Computed values

According to r2SCAN, phosphorus trapped by the nitrogen vacancy in AlTiN$_{2}$ in I4$_{1}$/amd, No. 141 (V_N-trapped P, 3 Al/3 Ti coordination, V_N formation counted, referenced to P2(g) and pure N) (remark: not checked against measurements) has a solution energy (without zero-point energy) of 4.49 eV and a solution energy (with zero-point energy) of 4.55 eV.
At the r2SCAN+rVV10 on r2SCAN geometries level, amorphous Si$_{3}$N$_{4}$ with one added Hf atom (q = +1, E$_{F}$ = E$_{g}$/2 above the VBM, average of the lowest-energy sites of all cells) (remark: not checked against measurements; a learned potential made the glass; the guest binds to a flaw of the glass in some cells; charge or spin leaves the guest in some cells) shows a solution energy (against bulk Hf) of -0.18 eV and a solution energy (against a free Hf atom) of -6.87 eV.
At the RPBE on r2SCAN geometries level, Pt on Nb's site in NbC in Fm-3m (remark: not checked against measurements; the ideal crystal is unstable in this method) shows a solution energy (against bulk Pt and bulk Nb) of 4.88 eV.
According to r2SCAN, a Zr substitutional on Si in WSi$_{2}$ in I4/mmm, No. 139 (remark: not checked against measurements; may not be converged with the cell's size) has a solution energy (against bulk Zr and bulk Si) of 2.36 eV.
According to r2SCAN, Br trapped at a vacancy of Si in TiSi in Pnma (Br next to 5 Ti and 2 Si, including the vacancy's formation, Br taken from Br2 gas, removed Si referred to the pure element) (remark: not checked against measurements) has a solution energy (without zero-point energy) of 2.93 eV and a solution energy (with zero-point energy) of 2.96 eV.
According to r2SCAN+rVV10, one Ar atom in As$_{2}$Se$_{3}$ in non-crystalline form (most stable location in one simulation box, center-to-nearest-atom distance in undisturbed glass: 3.25 Å, shortest contact: Ar···Se 3.57 Å) (remark: not checked against measurements; a learned potential made the glass) has a solution energy (from the free gas, negative if bound) of -0.17 eV and a zero-point correction to the solution energy of 0.01 eV.
According to RPBE on r2SCAN geometries, a Ca substitutional on Ta in TaC in Fm$\bar{3}$m, No. 225 (chemical-potential range limited by precipitation of the pure elements or by vacancies forming spontaneously, without other compounds as competing phases) (remark: not checked against measurements) has a solution energy (Ta-rich, Ca from bulk Ca) of 0.98 eV and a solution energy (C-rich, Ca from bulk Ca) of 0.57 eV.
According to DD-PBE0 on r2SCAN geometries, an extra Ir atom in amorphous LaAlO3 (charge -1, Fermi level at mid-gap, mean over cells' lowest sites) (remark: not checked against measurements; a learned potential made the glass) has a solution energy (against a free Ir atom) of -2.35 eV.